DFT results

Formula & System & Method & Remark & Oxygen-17 quadrupolar coupling C_Q [MHz] & η_Q \\
\hline
non-crystalline In-Zn oxide of metal composition In:Zn = 2:1 & O atom (neighbours In at 2.04 Å (which has 4 O), In at 2.11 Å (6 O), In at 2.20 Å (5 O); 2.5 Å from the defect) at interstitial H (charge -1; as H on metal; nearest metals In at 1.8 Å, In at 1.8 Å, In at 3.2 Å, In at 3.5 Å and In at 3.6 Å) & r2SCAN & such values missed their lab check; a learned potential made the glass; usually not the lowest form at this charge; includes a lasting rearrangement of the glass & 5.62 & 0.74 \\
non-crystalline In-Zn oxide of metal composition In:Zn = 1:3 & O atom (bonded to 1 In and 3 Zn; 3.63 Å from the defect) at interstitial H (charge -1; as H on metal; nearest metals Zn at 1.6 Å, Zn at 1.7 Å, In at 3.0 Å, Zn at 3.0 Å and In at 3.1 Å) & r2SCAN & such values missed their lab check; a learned potential made the glass; the structure isn't a minimum in HSE06; usually not the lowest form at this charge & 1.72 & 0.82 \\
amorphous In-Ga oxide (In:Ga = 2:1) & O atom (bonded to 2 In and 2 Ga; 3.97 Å from the defect) at interstitial H (charge -1; as a hydroxyl; nearest metals In at 2.4 Å, In at 2.5 Å, In at 2.5 Å, In at 2.9 Å and Ga at 3.2 Å) & r2SCAN & such values missed their lab check; a learned potential made the glass; it may ionize in a larger cell; metals trap two of the electrons, and in HSE06 such forms are almost never as stable as charge +1; includes a lasting rearrangement of the glass & -1.55 & 0.46 \\
non-crystalline In-Zn oxide of metal composition In:Zn = 1:1 & O atom (of a hydroxyl; neighbours Zn at 2.07 Å (which has 4 O), Zn at 2.07 Å (4 O), Zn at 2.07 Å (4 O); H at 0.987 Å; 0.99 Å from the defect) at interstitial H (charge +1; as a hydroxyl; nearest metals Zn at 2.3 Å, Zn at 2.3 Å, Zn at 2.6 Å, Zn at 2.9 Å and In at 3.0 Å) & HSE06 on r2SCAN geometries & such values missed their lab check; a learned potential made the glass; the sign means little, as η is near 1 & 5.22 & 0.96 \\